{"formula": "Ge", "sg": "Fd-3m", "case": "P on Ge's site at the 90° Shockley partial, Burgers vector 1/6⟨112⟩, line along ⟨110⟩, glide plane (111), core structure: glide set, with the single-period reconstruction, one defect per 16.1 Å of line", "xc": "r²SCAN", "remark": "this method missed its lab check in Si", "segregation energy to the dislocation with E_F at VBM + 0.02 eV, sign chosen so that positive means attraction [eV]": 0.39, "segregation energy to the dislocation with E_F at VBM + 0.25 eV, sign chosen so that positive means attraction [eV]": 0.63}